Simulation summary

[GGA-PBEsol] 3C-carborundum, Pt substitutional on Si, charge state +2 (remark: from a small supercell, whose images affect the defect strongly): d_Pt–C (4 nearest C) = 1.99 Å, Pt–C stretching force constant for the 4 nearest C neighbors = 9.9 eV/Å²